DFT results

Task: estimate the r2SCAN+U result for triclinic CrGd<sub>2</sub>MgO<sub>6</sub> [P-1, No. 2].
Answer: Gd 5d orbital occupancy per atom 1.2, DOS-weighted average of E − E<sub>VBM</sub> over occupied Gd 5d states -3.22 eV, Gd 4f orbital occupancy per atom 7.1, DOS-weighted average of E − E<sub>VBM</sub> over occupied Gd 4f states -3.16 eV, Cr 3d orbital occupancy per atom 3.9 and DOS-weighted average of E − E<sub>VBM</sub> over occupied Cr 3d states -3.09 eV

Q: What does DFT-r2SCAN give for trigonal BiO<sub>6</sub>TaZr [P-31c, No. 163]?
A: The electron effective mass m* is 0.85 m_e.

Q: What does DFT-r2SCAN give for orthorhombic FeN<sub>3</sub>Sr [Cmcm, No. 63]?
A: The net spin moment is 0.0 μB/atom.

Task: estimate the DFT-r2SCAN result for tetragonal CuLa<sub>4</sub>Pd [P4/mcc, No. 124].
Answer: average volume per atom 29 Å^3/atom

Task: estimate the r2SCAN+rVV10 result for TlHgICl2 [P21/m].
Answer: hole effective mass along b 1.4 m_e, effective mass of holes at an angle of 11° to [101] 1.9 m_e and effective mass of holes at an angle of 16° to [10−1] 6.2 m_e

Task: estimate the DFT-r2SCAN result for La3Mg4Ge4 [Immm].
Answer: real part of the relative permittivity at 633 nm 9.9 and imaginary permittivity ε″ at 633 nm 14

Task: estimate the DFT-r2SCAN result for hexagonal Al<sub>3</sub>Ca<sub>3</sub>Ge<sub>2</sub>Ni [P-62m, No. 189].
Answer: magnitude of the Ni quadrupole coupling constant 12.7 MHz, highest-frequency Ni NQR line 6.33 MHz, principal EFG component V<sub>zz</sub> at the Al site -1.77 ×10²¹ V/m², asymmetry parameter η of the Al EFG tensor 0.27, magnitude of the Al quadrupole coupling constant 6.29 MHz and highest-frequency Al NQR line 1.86 MHz

Task: estimate the r2SCAN+rVV10 result for C3H4N4O [P21/c].
Answer: nearest-neighbour bond length d(H–N) 1.02 Å, nearest-neighbour bond length d(C–H) 1.08 Å, nearest-neighbour bond length d(C–O) 1.25 Å and nearest-neighbour bond length d(C–N) 1.32 Å

Q: What does r2SCAN+U give for Fe2OBr2 [Fddd]?
A: The splitting between the top valence band and the next same-spin band is 0.00 eV.

Q: What does r2SCAN+rVV10 give for monoclinic C<sub>14</sub>H<sub>15</sub>NO [Pc, No. 7]?
A: The computed bandgap energy is 3.6 eV.

Q: What does DFT-r2SCAN give for tetragonal AuGa<sub>3</sub>La [I-4m2, No. 119]?
A: The enthalpy of formation is -0.7 eV/atom.

Task: estimate the DFT-r2SCAN result for orthorhombic InY<sub>2</sub>Zn<sub>5</sub> [Cmcm, No. 63].
Answer: small-sphere absorption in water over the 400–700 nm range 18 μm²/μm³ and small-sphere absorption in water over the 700–1350 nm range 5.6 μm²/μm³

Task: estimate the DFT-r2SCAN result for Co3Ni5 [Cmmm].
Answer: net spin moment 1.2 μB/atom

Q: What does DFT-HSE06 give for hexagonal BaCaN<sub>3</sub>Re [P6<sub>3</sub>/mmc, No. 194]?
A: The computed bandgap energy is 3.3 eV.

Task: estimate the DFT-r2SCAN result for tetragonal Au<sub>2</sub>InSr<sub>2</sub> [P4/mbm, No. 127].
Answer: width of the energy range where the principal components of Re ε differ in sign 0.00 eV and absorptive part ε<sub>2</sub> of the interband dielectric function averaged from 800 to 2500 nm 24

Task: estimate the DFT-r2SCAN result for tetragonal HfIn [P4/mmm, No. 123].
Answer: density of states at the Fermi level with spin-orbit coupling 0.54 per eV per atom